Simulation summary

bare C54-TiSi2(001), N atom (bonded to 2 C and Hf) of intact adsorbed HfCp(NMe2)3, coverage 0.64 per nm² by r2SCAN ΔSCF on r2SCAN+rVV10 geometries (remark: not checked against measurements; the thin slab distorts; the surface is metastable, as it has a lower form; partly dissociated, with a bond stretched by over 18%) => initial-state part of the N 1s shift (relative to N bonded to 2 C and Hf in gaseous HfCp(NMe2)3, after adding the adsorbate-free surface's work function) 0.65 eV
sinoite (disilicon dinitride oxide), missing silicon atom, charge 0, atom: N with 2 N at 1.30 to 1.33 Å, part of the defect by r2SCAN ΔSCF (remark: such values missed their lab check) => initial-state N 1s binding-energy shift with respect to the pristine crystal 4.76 eV
wurtzite gallium nitride, molybdenum-for-gallium substitution, charge +3, atom: N with 1 Mo at 1.87 Å and 3 Ga at 2.08 Å, 1.9 Å from the defect by r2SCAN ΔSCF (remark: such values missed their lab check) => initial-state N 1s binding-energy shift with respect to the pristine crystal 2.38 eV
Al2O3/Al0.25Ga0.75N(0001) interface, N atom (bonded to 1 Al at 1.87 Å and 3 Ga at 1.94 to 1.97 Å; 3.3 Å from the defect's centre; 6.1 Å into the Al0.25Ga0.75N from the interface at the N face (000-1) of Al0.25Ga0.75N) at an N vacancy (charge 0; spin moment 1 μB; 6.1 Å into the Al0.25Ga0.75N from the interface at the N face (000-1) of Al0.25Ga0.75N) in a stack by PBEsol ΔSCF on HSE06 geometries (remark: atoms' shifts narrowly missed their lab check; one small model of the interface; the glass has partly ordered) => N 1s binding energy shift due to initial-state effects, relative to the line averaged over the Al0.25Ga0.75N interior before the defect is introduced -0.12 eV, ΔEB(N 1s), final-state component, referred to the average line inside the Al0.25Ga0.75N in the defect-free structure -0.14 eV